{"compound": "Cu3Al2", "space_group": "P-3m1", "method": "r2SCAN meta-GGA", "formation energy [eV/atom]": -0.15, "experimental value": "Cu3Al2 (phase not stated): formation enthalpy = -26.2 kcal/mol (298 K)"}